r²SCAN gives Li2InCl3 in Immm an electron effective mass of 0.56 m_e.